First-principles data

PBEsol on HSE06 geometries run on IGZO (space group #10), nearest-neighbor Sn_Ga–Vac_Ga pair, Ga and Zn ordered in rows, charge -1, spin 1/2, about C1 symmetry, nucleus: O with 2 Ga at 1.88 to 2.21 Å and 2 Zn at 1.98 to 1.99 Å, 2.55 Å from the atom with the most spin (remark: this charge is never the stable one) finished: isotropic ¹⁷O hyperfine coupling a = -13.5 MHz, axial ¹⁷O hyperfine coupling b (A∥ = a + 2b) = -13.0 MHz, net spin on the atom (in its Voronoi cell) = 0.079 electrons
PBEsol on HSE06 geometries run on 4H-silicon carbide, Oᵢ defect, 4H polytype, charge -1, spin 1/2, about Cs symmetry, nucleus: O with 1 C at 1.41 Å and 2 Si at 1.63 to 2.01 Å, part of the defect, 1.63 Å from the atom with the most spin (remark: this charge is never the stable one; probably depends on the cell's size) finished: isotropic ¹⁷O hyperfine coupling a = -38.7 MHz, axial ¹⁷O hyperfine coupling b (A∥ = a + 2b) = -0.27 MHz, quadrupole coupling eQVzz/h of ¹⁷O = -8.27 MHz, net spin on the atom (in its Voronoi cell) = 0.010 electrons
PBEsol on HSE06 geometries run on quartz (silica) (space group #154), nearest-neighbor C_Si–Oᵢ pair, charge -1, spin 1/2, about C1 symmetry, nucleus: O with 1 C at 1.32 Å and 1 Si at 1.84 Å, part of the defect, 2.17 Å from the atom with the most spin (remark: this charge is never the stable one) finished: isotropic ¹⁷O hyperfine coupling a = -21.8 MHz, axial ¹⁷O hyperfine coupling b (A∥ = a + 2b) = -35.9 MHz, quadrupole coupling eQVzz/h of ¹⁷O = -8.98 MHz, net spin on the atom (in its Voronoi cell) = 0.200 electrons
r2SCAN on HSE06 geometries run on α-Al2O3 (space group R-3c), Ge on Al's site next to a vacancy of Al, charge 0, spin 1, about C1 symmetry, nucleus: O with 4 Al at 1.86 to 2.04 Å, 2.3 Å from the atom with the most spin, mean of 2 alike (remark: the ground state is unsure; in a test radical the isotropic part was over 25% off the all-electron value) finished: isotropic ¹⁷O hyperfine coupling a = -17.5 MHz, axial ¹⁷O hyperfine coupling b (A∥ = a + 2b) = -11.7 MHz